Simulation summary

Crystal & Symmetry & System & Method & Result & measured \\
\hline
Pt$_3$Ru & No. 166 & - & DFT-LDA & computed band gap 0.0 eV & - \\
B$_{20}$Ge$_3$Si$_5$ & No. 1 & - & r2SCAN meta-GGA & bulk modulus 158 GPa & - \\
Pt$_5$Sc$_4$ & No. 83 & - & r2SCAN meta-GGA & formation energy -1.1 eV per atom & - \\
Ni4VO8 & R3m & - & r2SCAN meta-GGA & formation energy -1.3 eV per atom & - \\
(11$\bar{2}$0)-oriented scandium aluminate surface & No. 161 & - & r2SCAN meta-GGA & surface energy 1.7 J/m² & - \\
Ge$_3$Hf$_3$Pd & No. 12 & - & r2SCAN meta-GGA & formation energy -0.7 eV per atom & - \\
SiC & P-3m1 & no spin & r2SCAN meta-GGA & formation energy -0.2 eV per atom & SiC (3C, F-43m): formation enthalpy -62.7 kJ/mol (298 K) \\
Nb$_2$Se$_4$Tl$_3$ & No. 166 & - & r2SCAN+rVV10 & density 8.23 g/cm³; energy above competing phases 46 meV/atom; cohesive energy 4.22 eV/atom; states at Fermi level 0.43 per eV per atom & - \\
manganese ditelluride & No. 164 & elements: metals & r2SCAN+rVV10 & energy of the cheapest swap of two unlike atoms 2.32 eV & - \\
C$_6$Ge$_4$Hf$_{12}$MgPb & No. 174 & - & r2SCAN meta-GGA & bulk modulus 147 GPa & - \\
AlGa$_2$InO$_6$ & No. 11 & - & r2SCAN meta-GGA & density 5.64 g/cm³; cohesive energy 5.17 eV/atom & - \\
(201)-oriented Ag$_{13}$Zn$_2$ surface & No. 2 & - & r2SCAN meta-GGA & surface energy 1.0 J/m² & - \\
Al$_7$GaRu$_5$ & No. 107 & - & r2SCAN meta-GGA & shear modulus 116 GPa; Young's modulus 289 GPa & - \\
S$_{14}$Sb$_8$W$_7$ & No. 143 & - & r2SCAN+D4 & volume 25 Å³ per atom & - \\
Ba$_2$C$_{12}$K$_3$La$_3$Pt$_4$Zn$_4$ & No. 156 & - & r2SCAN+rVV10 & flatness of the equilibrium shape 5.65; share of the equilibrium shape on its main form of face 75 %; mean surface energy of the equilibrium shape 0.49 J/m²; formation energy of a 5 nm particle -0.294 eV per atom; sphericity of the equilibrium shape 0.58 & - \\
In19P14Te7 & P31m & - & r2SCAN+rVV10 & formation energy -0.3 eV per atom & - \\
V2GaC & P63/mmc & - & r2SCAN meta-GGA & net magnetic moment 0.0 μB per atom & - \\
Zr2O3 & P-4m2 & - & r2SCAN, from the Fermi surface & mean plasma frequency 2.06 eV & - \\
In$_5$LiRh$_6$ & No. 71 & - & r2SCAN meta-GGA & net magnetic moment 0.0 μB per atom & - \\
FGaIn$_2$O$_4$ & No. 62 & - & r2SCAN meta-GGA & density 6.72 g/cm³; energy above competing phases 60 meV/atom; cohesive energy 4.52 eV/atom & - \\
Al$_3$Gd$_4$O$_{16}$Ta$_2$Tl & No. 7 & - & HSE06 hybrid DFT & computed band gap 4.2 eV & - \\
GaSbTe & No. 55 & - & r2SCAN+D4 & net magnetic moment 0.0 μB per atom & - \\
Be$_2$MgO$_8$P$_2$ & No. 14 & - & r2SCAN meta-GGA & net magnetic moment 0.0 μB per atom & - \\
Tl3ScIn2Se6 & P-3m1 & - & r2SCAN+rVV10 & volume 26 Å³ per atom & - \\
CuN$_2$P & No. 122 & - & HSE06 hybrid DFT & computed band gap 3.3 eV & - \\
Ta4W4PtC4N3 & P-6m2 & rich: C & GGA-PBEsol & surface energy of the lowest termination of the easiest face at the C-rich limit 2.48 J/m²; work function of the lowest termination of the easiest face at the C-rich limit 4.89 eV & - \\
FIrO$_{15}$Pt$_7$ & No. 144 & - & B3LYP & formation energy -0.5 eV per atom & - \\
ordered Ba₀.₅Ca₀.₅TiO₃ & C2/c & - & HSE06 hybrid DFT & computed band gap 5.9 eV & - \\
PrPaO4 & I41/amd & - & r2SCAN meta-GGA & formation energy -3.9 eV per atom & - \\
Ca$_2$GaHg & No. 11 & - & r2SCAN meta-GGA & volume 27 Å³ per atom & - \\
BaLa$_2$SSc$_2$Si$_2$ & No. 129 & - & r2SCAN meta-GGA & density 4.45 g/cm³; cohesive energy 4.88 eV/atom; states at Fermi level 0.578 per eV per atom & - \\
Ga$_9$O$_2$S$_{13}$Tl$_3$ & No. 174 & - & DD-r2SCANH with spin-orbit coupling & excess of the least direct gap over the band gap by DD-r2SCANH 0.00 eV & - \\